{"formula": "one Al interstitial in carbon-doped oxide (SiCOH) with one in four bridges being CH2", "case": "total charge +2, EF halfway between the band edges, sample mean over cells with the metal at each cell's lowest-energy site", "xc": "HSE06 on r²SCAN geometries", "remark": "not checked against measurements; the glass is a bond-switching model", "dissolution energy with respect to a free Al atom [eV]": 0.50}
{"formula": "additional gallium atom in an a-C:H matrix with 36 atomic percent hydrogen", "case": "net charge 0, mean of per-cell minimum-energy sites", "xc": "PBEsol on r²SCAN geometries", "remark": "not checked against measurements; the glass is a bond-switching model; charge or spin leaves the guest in some cells; the glass settled further in some cells", "solution energy relative to bulk Ga [eV]": 1.94, "dissolution energy with respect to a free Ga atom [eV]": -1.12}
{"formula": "Si2 Ta1", "sg": "P6_222", "case": "Ag_Ta", "xc": "optB86b-vdW on r²SCAN geometries", "remark": "not checked against measurements", "E_sol(Ag), μ_Ag = E_bulk(Ag), μ_Ta = E_bulk(Ta) [eV]": 3.70}
{"formula": "C1 Ta1", "sg": "Fm-3m", "case": "Au_C, chemical potentials bounded by the elemental phases or spontaneous vacancy formation, competing compounds not considered", "xc": "optB86b-vdW on r²SCAN geometries", "remark": "not checked against measurements", "dissolution energy of Au from bulk Au (Ta-rich) [eV]": 4.75, "dissolution energy of Au from bulk Au (C-rich) [eV]": 5.35}
{"formula": "Al2 Cu1", "sg": "I4/mcm", "case": "S_i, most favorable position, S 4-fold coordinated by Al, with respect to S in gaseous S2", "xc": "RPBE on rescaled r²SCAN geometries", "remark": "not checked against measurements", "E_sol (no ZPE) [eV]": -0.05, "solution energy including r2SCAN zero-point energy [eV]": -0.02}
{"formula": "C1 Ta2", "sg": "P-3m1", "case": "Ru_C, chemical potentials bounded by the elemental phases or spontaneous vacancy formation, competing compounds not considered", "xc": "optB86b-vdW on r²SCAN geometries", "remark": "not checked against measurements", "dissolution energy of Ru from bulk Ru (Ta-rich) [eV]": 4.97, "dissolution energy of Ru from bulk Ru (C-rich) [eV]": 6.96}
{"formula": "amorphous SiO2 with one OH group to six Si (modelled as Si36O75H6)", "case": "one Ar atom, at one cell's lowest site, centred 3.49 Å from the nearest atom of the undisturbed glass, closest contact Ar to O 3.49 Å", "xc": "r²SCAN+rVV10", "remark": "not checked against measurements; the glass is a bond-switching model", "gas insertion energy E_ins (w.r.t. the free gas, negative for binding) [eV]": -0.26, "ZPE term in the dissolution energy [eV]": 0.00}
{"formula": "Si1 Ti1", "sg": "Pnma", "case": "B_i, lowest-energy site, B coordinated by 2 Si and 4 Ti, referenced to α-rhombohedral B", "xc": "r²SCAN+rVV10 on rescaled r²SCAN geometries", "remark": "not checked against measurements", "E_sol (no ZPE) [eV]": 1.41}